Calculations on hexagonal InGa2P3 (space group P63mc) with HSE06 yield a theoretical minimum vertical band gap of 1.682 eV. Calculations on hexagonal CuIn2GeO6 (space group P-6m2) with LDA yield a volume per atom of 11.4 Å^3/atom. Calculations on CuCo (space group P3m1) with PBE yield a volumetric mass density of 8.897 g/cm^3, an avg. NN distance rNN of 2.468 Å, a lattice parameter a of 2.519 Å, a c-axis lattice parameter of 8.321 Å and an average Cu-site bond length (12 nearest neighbors) of 2.549 Å. Calculations on hexagonal WHfSe4 (space group P-6m2) with optB88-vdW yield an E_form of -0.84 eV per atom. Calculations on orthorhombic Pb2TiRuO6 (space group Pmm2) (-0.8% isotropic strain within the (001) plane) with PBE yield a distance from lead to the furthest atom in its first coordination sphere of 3.061 Å and an out-of-plane strain ε⊥ for the (001) orientation of 0.863 %. With PBE+U, we obtain for monoclinic Na2Mn3Te3O16 (space group C2) an E_form of -1.51 eV per atom. With PBE, we obtain for trigonal TaRuN2 (space group P3m1) (same cell size and shape as TaNbN2) an avg. NN distance rNN of 2.020 Å and an average Ru-site bond length (4 nearest neighbors) of 2.027 Å. With PBEsol, we obtain for tetragonal Ru2Co3Ni3 (space group P4mm) a total magnetic moment per atom of 0.61 Bohr magnetons per atom. With PBE, we obtain for tetragonal BaCaTi2O6 (space group P4/mmm) (+4.5% isotropic strain within the (001) plane) (remark: doubtful: it includes the strain energy of another functional's geometry) an energy relative to the unstrained structure of 22.38 meV per atom. With PBE+D3(BJ), we obtain for berndtite (SnS2) (space group P-3m1) (-1.2% isotropic strain within the (0001) plane) an out-of-plane strain ε⊥ for the (0001) orientation of 1.016 %. With SevenNet-l3i5 (machine-learned potential), we obtain for In4AlNAs4 (space group Cm) a volume per atom of 24.4 Å^3/atom. With EAM (force field), we obtain for NiPd3 (space group Pm-3m) a GH of 53.18 GPa, a Young's modulus (Voigt–Reuss–Hill average) of 145.4 GPa, a C11 of 223.1 GPa, a C12 of 163.0 GPa, a C44 of 77.83 GPa and a VRH Poisson's ratio of 0.368.